GGA-PBEsol gives monoclinic Ti3Sn5O16 (C2) (remark: doubtful) a directional harmonic mean hole mass ⟨1/m_h*⟩⁻¹ of 2.347 m₀. HSE06+D3(BJ) gives monoclinic Ga2Te5 (C2/m) a directional harmonic mean hole mass ⟨1/m_h*⟩⁻¹ of 0.229 m₀, a G_VRH of 19.95 GPa, a Young's modulus (Voigt–Reuss–Hill average) of 48.50 GPa, a largest normal-mode wavenumber at the simulation cell's Brillouin-zone center of 260.5 cm-1 and a polycrystalline Poisson's ratio ν (Hill average) of 0.216. r²SCAN predicts that trigonal BaMg2PNO8 (P3) (remark: doubtful) has a directional harmonic mean hole mass ⟨1/m_h*⟩⁻¹ of 2.849 m₀. HSE12 gives cubic Ba2PoMnO6 (Fm-3m) (remark: not the ground state) a directional harmonic mean hole mass ⟨1/m_h*⟩⁻¹ of 0.130 m₀ and a largest on-site spin moment of 2.929 Bohr magnetons. GGA-PBEsol gives triclinic Bi3SbGe2O10 (P1) (remark: doubtful) a directional harmonic mean hole mass ⟨1/m_h*⟩⁻¹ of 4.519 m₀. GGA-PBEsol gives CuAl2Se3I (Cm) (remark: doubtful) a directional harmonic mean hole mass ⟨1/m_h*⟩⁻¹ of 0.903 m₀. r²SCAN+D3(BJ) predicts that trigonal ScSiTe3 (P-31m) has a directional harmonic mean hole mass ⟨1/m_h*⟩⁻¹ of 0.302 m₀. rVV10 gives a sheet of monoclinic ZrSSe (P2/m) (1-layer-thick film) a directional harmonic mean hole mass ⟨1/m_h*⟩⁻¹ of 0.194 m₀.